With rev-vdW-DF2, we obtain for N$_2$O adsorbed on the Rh(111) surface a d$_{min}$(N–Rh), adsorbate N to surface Rh of 1.99 Å, an intra-adsorbate N–N bond length of 1.36 Å and a nitrogen–oxygen bond length in the adsorbate of 1.21 Å.